Computed values

At the PBEsol on HSE06 geometries level, Zr_Y–V_Y in cubic yttrium(III) oxide [Ia-3] (charge -1, spin 1/2, on the Y site with 6 O at a mean 2.28 Å and the Y site with 6 O at a mean 2.28 Å, about C1 symmetry, nucleus: Y with 6 O at 2.20 to 2.37 Å, 2.28 Å from the atom with the most spin) (remark: this charge is never the stable one; the isotropic part lacks core polarization) shows a ⁸⁹Y isotropic hyperfine coupling constant of 6.44 MHz and an axial component b of the ⁸⁹Y hyperfine tensor (where A∥ = a + 2b) of -0.17 MHz.